{"compound": "Hf4Zr2C3O2", "space_group": "C2", "method": "DFT (LDA)", "remark": "doubtful: it includes the strain energy of another functional's geometry", "enthalpy of mixing ΔH_mix from the C2/m end members Zr6C3O2 and Hf6C3O2 [meV atom⁻¹]": -1.183}